Simulation summary

tetragonal Nd₂Ti₂O₅Se₂ (#139) by r2SCAN+rVV10 => heat of formation -3.11 eV atom⁻¹
orthorhombic Th₃Pt₄Zn₄ (#71) by r2SCAN+rVV10 => heat of formation -0.95 eV atom⁻¹
Dy4Ni3Ir (Pmm2) by r²SCAN => heat of formation -0.56 eV atom⁻¹
AcAl12 (I4/mmm) by r²SCAN => heat of formation -0.11 eV atom⁻¹
tetragonal YCu₂ScTe₄ (#82) by r2SCAN+rVV10 => heat of formation -0.76 eV atom⁻¹
monoclinic Cs₈Cd₇FeIn₈F₄₈ (#8) by r²SCAN => heat of formation -2.79 eV atom⁻¹
orthorhombic MnFeGa (#62) by r²SCAN => heat of formation -0.16 eV atom⁻¹
tetragonal LuAg₈Mg₁₆Ga₇Te₃₂ (#121) by HSEsol => heat of formation -0.71 eV atom⁻¹